Simulation summary

r²SCAN predicts that BaPbGeO$_4$ [P2$_1$2$_1$2$_1$, #19] (evaluated at temperature T = 300 K) has a lattice heat conductivity of 1.3 W/m-K, a κ$_L$ (isotopically pure) of 1.3 W/m-K, a lattice thermal conductivity at a grain size of 100 nm of 0.98 W/m-K, a lattice contribution to the thermal diffusivity of 0.67 mm²/s, a constant-volume heat capacity of 1.93 MJ/(m³ K) and an anharmonic phonon line width in % of frequency (heat-capacity-weighted average) of 3.4.
r2SCAN+U predicts that LaMnO$_4$ [P2$_1$/c, #14] (evaluated at temperature T = 600 K) has a single-grain lattice thermal conductivity κ$_l$ (a axis, 100 nm grain) of 1.5 W/m-K, an intragranular κ$_{lat}$ along the b axis (grain size 100 nm) of 1.1 W/m-K and an intragrain lattice thermal conductivity along c for a grain size of 100 nm of 1.3 W/m-K.
r²SCAN predicts that Zr$_3$Si [P4$_2$/n, #86] (evaluated at temperature T = 300 K) (remark: metallic, and in good metals electrons carry most of the heat; the lattice part leaves out scattering by electrons, so may be too high) has a lattice heat conductivity of 5.6 W/m-K, a κ$_L$ (isotopically pure) of 5.8 W/m-K, a lattice thermal conductivity at a grain size of 100 nm of 3.4 W/m-K, a lattice contribution to the thermal diffusivity of 3.0 mm²/s, a constant-volume heat capacity of 1.86 MJ/(m³ K) and an anharmonic phonon line width in % of frequency (heat-capacity-weighted average) of 0.66.
r2SCAN+SOC predicts that LaPdScTe3 [P21/m] (remark: The undoped crystal's own electrons and holes change the coefficient by 10 μV/K or more up to 10²⁰ per cm³ at 300 K, up to 10²⁰ at 600 K and up to 10²⁰ at 900 K, and the second set's often at heavier doping and lower temperature too. Those values, of which some even have their sign reversed, hang on the overlap, and on giving electrons and holes the same relaxation time. r2SCAN can close a real gap. HSE06 gives these bands no gap) has a ratio of electrical conductivity to relaxation time along the highest-conductivity axis at 300 K without doping of 12 ×10¹⁸ per Ω m s, a ratio of electrical conductivity to relaxation time along the highest-conductivity axis at 600 K without doping of 15 ×10¹⁸ per Ω m s, a ratio of electrical conductivity to relaxation time along the highest-conductivity axis at 900 K without doping of 19 ×10¹⁸ per Ω m s, an undoped σ/τ along the second-best conducting axis at 300 K of 9.6 ×10¹⁸ per Ω m s, an undoped σ/τ along the second-best conducting axis at 600 K of 11 ×10¹⁸ per Ω m s and an undoped σ/τ along the second-best conducting axis at 900 K of 14 ×10¹⁸ per Ω m s.
r2SCAN and r2SCAN+rVV10 predicts that BiTeSe [C2/m, #12] has a total (electronic + ionic) dielectric constant of 52.
r2SCAN+SOC predicts that n-type carriers in orthorhombic AISe (remark: The undoped crystal's own electrons and holes change the coefficient by 10 μV/K or more up to 10¹⁸ per cm³ at 900 K, and the second set's often at heavier doping and lower temperature too. Those values hang on the gap, and on giving electrons and holes the same relaxation time. r2SCAN usually makes a gap too narrow. HSE06 gives these bands a gap of 0.99 eV) has a S at carrier concentration 1e+18 cm⁻³ and T = 900 K of -249 μV K⁻¹ and a S at carrier concentration 1e+19 cm⁻³ and T = 900 K of -155 μV K⁻¹.
r²SCAN predicts that gallogermanate iodide sodalite (Na$_4$Ga$_3$Ge$_3$O$_{12}$I) has a one-dimensional r.m.s. amplitude of vibration of sodium atoms at 298 K of 0.141 Å, a one-dimensional r.m.s. amplitude of vibration of gallium atoms at 298 K of 0.092 Å, a one-dimensional r.m.s. amplitude of vibration of germanium atoms at 298 K of 0.088 Å, a one-dimensional r.m.s. amplitude of vibration of oxygen atoms at 298 K of 0.119 Å and a one-dimensional r.m.s. amplitude of vibration of iodine atoms at 298 K of 0.179 Å.
r²SCAN predicts that L21 Ni$_2$TiGa has a total e–ph coupling constant of 0.81, a Σλ_ν/λ for the three lowest phonon branches (ν = 1–3) of 66 %, a superconducting transition temperature of 4.8 K, a superconducting Tc from anisotropic theory of 5.2 K, a critical temperature T$_c$ estimated with McMillan's equation of 5.2 K and an Allen–Dynes T$_c$ of 5.4 K.
HSE predicts that Ca$_6$N$_2$Te$_3$ [R$\bar{3}$c, #167] has an electronic dielectric constant of 5.81, a n of 2.41, a Δn of 0.056, a reflectivity below the band gap of 0.171 and an optical polarizability of 39.7 Å³ per formula unit.
r2SCAN+rVV10 and r2SCAN gives TlNb2PS10 [Pc] a piezoelectric stress coefficient e$_{33}$ maximized over crystal orientation of 0.30 C/m2, a largest longitudinal piezoelectric charge coefficient of 9.4 pC/N, a maximum shear piezoelectric coefficient d of 14.6 pC/N, an absolute hydrostatic piezoelectric constant d$_h$ of 6.7 pC/N, a piezoelectric voltage constant g$_{33}$ maximized over crystal orientation of 88.1 mV m/N and a maximum thickness-mode electromechanical coupling coefficient k_t² of 2.2 %.
r2SCAN+rVV10 predicts that GaNaTe2 [I4/mcm, #140] (at T = 300 K) has a κ$_L$,a of 0.57 W/m-K, a κ$_L$ along b of 0.57 W/m-K and a phonon thermal conductivity parallel to c of 2.1 W/m-K.
r²SCAN gives Sr$_2$Hf$_7$O$_{16}$ [R$\bar{3}$, #148] (remark: without LO-TO splitting) a highest optical phonon frequency at Γ of 788 cm-1.
r2SCAN+SOC predicts that n-type carriers in PbS (lead sulphide) [Pnma, #62] (remark: The undoped crystal's own electrons and holes change the coefficient by 10 μV/K or more up to 10¹⁸ per cm³ at 900 K, and the second set's often at heavier doping and lower temperature too. Those values hang on the gap, and on giving electrons and holes the same relaxation time. r2SCAN usually makes a gap too narrow. HSE06 gives these bands a gap of 1.31 eV) has a maximum power factor divided by relaxation time at 300 K with a Seebeck coefficient magnitude of at least 100 μV/K of 8.9 ×10¹⁰ W/(m K² s) and a maximum power factor divided by relaxation time at 600 K with a Seebeck coefficient magnitude of at least 100 μV/K of 54 ×10¹⁰ W/(m K² s).
r²SCAN gives NbFeRuAl [F$\bar{4}$3m, #216] (evaluated at temperature T = 300 K) a force from third-order IFCs as % of that from second-order IFCs at classical thermal displacements of 9, a percentage contribution of four-phonon processes to the scattering of heat-carrying phonons of 4 and a Wigner coherence term as a percentage of total κ$_L$ of 0.00.
HSE predicts that AgCoCrF6 [P-31c] has an electronic dielectric constant of 2.39, a n of 1.55, a Δn of 0.055, a reflectivity below the band gap of 0.046 and an optical polarizability of 9.38 Å³ per formula unit.
r2SCAN+SOC gives n-type carriers in Cs$_2$HgF$_4$ [I4/mmm, #139] a S at carrier concentration 1e+18 cm⁻³ and T = 900 K of -584 μV K⁻¹, a S at carrier concentration 1e+19 cm⁻³ and T = 900 K of -387 μV K⁻¹, a S at carrier concentration 1e+20 cm⁻³ and T = 900 K of -200 μV K⁻¹ and a S at carrier concentration 1e+21 cm⁻³ and T = 900 K of -65 μV K⁻¹.